Calculated properties

InGaZnO4 (P2/m), N on O's site, Ga and Zn ordered in rows, charge +4, C1 symmetry, local vibrational mode: the 2nd highest of 3 found about its light atoms, an asymmetric O-N-O stretch; r2SCAN (remark: its lab check passed, but had no case like this; further local modes may be missing); harmonic wavenumber 925 cm-1; harmonic wavenumber (¹⁵N in place of ¹⁴N at the defect's N) 906 cm-1
surface reaction COH_ads → OH_ads + C_ads at the Co/Si-terminated (110) surface of CoSi2; optB88-vdW//rev-vdW-DF2 (remark: the same calculation in rev-vdW-DF2 missed its lab check; the surface itself rearranges); activation barrier from the adsorbed reactant 1.00 eV